First-principles data

## (0001)-oriented wurtzite Al₀.₆₇Sc₀.₃₃N between shorted (111)-oriented platinum electrodes, 8 cation planes thick, ordered alloy with zigzag chains of the rarer cation, fcc Pt strained to fit the film, abrupt single-domain model, with 1/3 N removed and 1/3 O added for each outermost cation at its top interface, polarized away from the top interface
r²SCAN+rVV10 results
remark: not checked against measurements; includes any change in the interface's reconstruction
energy change from the stoichiometric interface (relative to N2 and O2 at 0 K, uncorrected): -3.62 eV per N replaced

## (0001)-oriented wurtzite Al₀.₆₇Sc₀.₃₃N between shorted (111)-oriented aluminum electrodes, 8 cation planes thick, ordered alloy with zigzag chains of the rarer cation, fcc Al strained to fit the film, abrupt single-domain model, with 1 N removed and 1 O added for each outermost cation at its top interface, polarized away from the top interface
PBEsol on r²SCAN+rVV10 geometries results
remark: not checked against measurements; an electrode reconstructed in the reference capacitor; includes any change in the interface's reconstruction
energy change from the stoichiometric interface (relative to N2 and O2 at 0 K, uncorrected): -2.28 eV per N replaced